{"formula": "SrBiFeTiO6", "sg": "R3, rhombohedral", "xc": "MS2", "remark": "not the ground state", "largest spin moment on one atom [μB]": 0.854}
{"formula": "ditantalum nitride (Ta2N)", "sg": "P-31m, trigonal", "case": "-1.2% axial strain in the [1-100] direction", "xc": "DFT-LDA", "density of states within about 0.2 eV of the Fermi level [states/eV per atom]": 0.358}
{"formula": "MgLa2Te4", "sg": "R-3m", "xc": "rev-vdW-DF2", "computed smallest direct gap [eV]": 1.696}
{"formula": "Cd4In2AsPN8", "sg": "Pm, monoclinic", "xc": "r2SCAN meta-GGA", "computed smallest direct gap [eV]": 0.413}
{"formula": "Cs3AuGe4", "sg": "Pmmn", "case": "+2.4% biaxial strain in the (001) plane, other dimensions held", "xc": "DFT (PBEsol)", "energy relative to the unstrained cell [meV/atom]": 3.754, "mean in-plane stress, positive in tension [GPa]": 0.766}
{"formula": "C10H14O4Pt", "sg": "P-1, triclinic", "case": "+1% biaxial strain in (001), no Poisson relaxation", "xc": "rVV10", "remark": "doubtful", "hole mass (harmonic mean over directions) [m_e]": 2.537}
{"formula": "hafnium tetrachloride (HfCl4)", "sg": "P2/c, monoclinic", "case": "+2% biaxial strain in (001), no Poisson relaxation", "xc": "rev-vdW-DF2", "mean distance to the nearest neighbour [Å]": 2.383, "shortest distance from Cl to its first shell of neighbours [Å]": 2.314, "longest distance from Cl to its first shell of neighbours [Å]": 2.660}
{"formula": "C4Cl3CoO4Si", "sg": "R3, rhombohedral", "case": "-0.75% axial strain in the [11-20] direction", "xc": "CHGNet 0.3.0+D3(BJ) (machine-learned potential)", "energy relative to the unstrained cell [meV/atom]": -0.067, "uniaxial stress, positive in tension [GPa]": -0.009}
{"formula": "krypton (Kr)", "sg": "P6_3/mmc, hexagonal", "xc": "r2SCAN+D4", "energy relative to the fcc structure [meV/atom]": 0.00}
{"formula": "Mn2CrSiS6", "sg": "R3, rhombohedral", "xc": "HSE06 hybrid DFT", "remark": "doubtful: it includes the strain energy of another functional's geometry", "formation energy [eV per atom]": -0.74}
{"formula": "Rh2BiAsS2", "sg": "P21", "xc": "r2SCAN meta-GGA", "volume [Å³ per atom]": 18.1}
{"formula": "CaGeTe2", "sg": "Fd-3m, cubic", "xc": "DFT-LDA", "computed smallest direct gap [eV]": 1.750}